Calculated properties

formula  symmetry  method  result
Sr₂MnF₆  P4₂/mnm  r2SCAN+U  principal EFG component V_zz at the Sr site 5.94 ×10²¹ V/m²; asymmetry parameter of the electric field gradient at Sr 0.24; unsigned quadrupole coupling constant (QCC) of Sr 43.8 MHz; highest NQR transition frequency for Sr 7.27 MHz; principal EFG component V_zz at the Mn site 2.55 ×10²¹ V/m²; asymmetry parameter of the electric field gradient at Mn 0.34
Li₂PbPdCl₈  P1̄  r2SCAN+rVV10  theoretical E_gap 0.75 eV
BiCd₂HfO₆  R3  r2SCAN  average volume per atom 13.6 Å3/atom
Sr₅YZn₆  Cmmm  r2SCAN  R(450 nm) 60 %; R(550 nm) 56 %; R(633 nm) 52 %; R(650 nm) 52 %
ordered K₀.₅Li₀.₅PuO₂  Cmcm  HSE06  theoretical min. direct gap 2.27 eV
SrLaMg₁₀  Pmmm  r2SCAN  volume-specific absorption cross-section σ_abs/V of a small sphere in H₂O (400–700 nm) 15 μm²/μm³; volume-specific absorption cross-section σ_abs/V of a small sphere in H₂O (700–1350 nm) 3.9 μm²/μm³
RaPbF4  P4/nmm  r2SCAN+rVV10 shifted to the HSE06 gap  direct-transition absorption onset at α = 1 × 10⁴ cm⁻¹ 5.26 eV; theoretical onset–gap separation (E_onset − E_gap) 0.00 eV; direct-transition absorption onset at α = 10 × 10⁴ cm⁻¹ 5.29 eV; direct absorption coefficient at 589 nm 0.00 per μm; ideal PCE at 0.5 μm absorber thickness (direct transitions only) 0.0 %
Ba₅Nb₃O₃F₂₀  P6₃/m  r2SCAN  unsigned quadrupole coupling constant (QCC) of O 2.41 MHz; highest NQR transition frequency for O 0.719 MHz
Zr4IrCu3  R-3m  r2SCAN  lightness (L*) 77; a* coordinate in CIELAB color space 3; CIE 1976 b* coordinate 10; chroma C* 10
Rb₂ScGaBr₆  R3̄  r2SCAN+rVV10  average volume per atom 33.5 Å3/atom
Cs₃Ca₂PuO₆  C2/m  r2SCAN  valence band effective density of states N_v at 300 K 3.4e+20 cm^-3; energy offset ΔE to the next same-spin valence band 0.01 eV; energy separation between the spin-up and spin-down valence-band maxima 1.36 eV
Pd₂Si  P4/nmm  r2SCAN  R(450 nm) 47 %; R(550 nm) 56 %; R(633 nm) 60 %; R(650 nm) 60 %